First-principles data

Y4As2Te3 [No. 215] by PET-MAD-S 1.6 (machine-learned potential) => average volume per atom 38 Å³/atom
CdNiCl4 [C2/m] by rVV10 => lattice constant a 11.58 Å, b 3.670 Å, cell length c 6.489 Å, density 3.844 g cm⁻³, nearest-neighbor distance averaged over all atoms 2.480 Å, conventional-cell β 101.3 °
Ga4TeSe3 [No. 156] by rVV10 => K_0 29 GPa
BaSrTi2O6 [Cm], +4.5% biaxial strain in the (001) plane by rigid-ion Morse (force field) (remark: doubtful) => average volume per atom 13 Å³/atom